DFT results

| formula | symmetry | system | method | remark | top zone-centre optical mode [cm^-1] |
|---|---|---|---|---|---|
| ZnHg3Te4 | R3m | - | r2SCAN meta-GGA | without LO-TO splitting | 176 |
| Mo2IrSi3 | P4/mmm | +1% biaxial strain in the (110) plane | PET-OMat-S (machine-learned potential) | without LO-TO splitting | 330 |
| HfNbCN | P4/mmm | - | DFT (PBEsol) | without LO-TO splitting | 594 |
| Ta2CoP | Amm2 | - | SevenNet-0 (machine-learned potential) | doubtful: it relaxed to a cell whose proportions differ from the given one's by over 8%; without LO-TO splitting | 338 |